Compound & Space group & Case & Functional & Density of states within about 0.4 eV of the Fermi level [states/eV per atom] \\
\hline
tetragonal CuO2Sn & P4mm & Sb_Cu center, 1 out of 8 & r2SCAN & 0.227 \\